When HfS2 (P-3m1) with 2.08% As substitution for S (6.2×10²⁰ cm⁻³) (bulk layered crystal, periodic array of neutral dopants, at the undoped r2SCAN+rVV10 lattice, no spin-orbit coupling) is calculated with TASK on r²SCAN+rVV10 geometries (remark: not checked against measurements; the valence band edge is ill-defined), the theoretical mean energy of the lowest minority-spin As p level in the gap (above the valence band edge) is 0.17 eV, the theoretical bottom of the lowest minority-spin As p level in the gap (above the valence band edge) is 0.09 eV, the theoretical top of the lowest minority-spin As p level in the gap (above the valence band edge) is 0.33 eV, the filling of the lowest minority-spin As p level in the gap is 100 % and the share on As of the lowest minority-spin As p level in the gap is 30 %.